First-principles data

[LDA] ZnSnS (P3m1): DOS near E_F (about ±0.2 eV) = 0.331 states/eV per atom, Fermi velocity averaged over the Fermi surface = 8.570 10⁵ m/s
[vdW-DF-cx] CaSc2TiP4 (P2/m): DOS near E_F (about ±0.2 eV) = 0.192 states/eV per atom
[LDA] VGe2 (I4/mmm): DOS near E_F (about ±0.2 eV) = 0.415 states/eV per atom, Fermi velocity averaged over the Fermi surface = 4.922 10⁵ m/s
[HSE06] ZrGe2 (I4/mmm): DOS near E_F (about ±0.2 eV) = 0.655 states/eV per atom, Fermi velocity averaged over the Fermi surface = 5.978 10⁵ m/s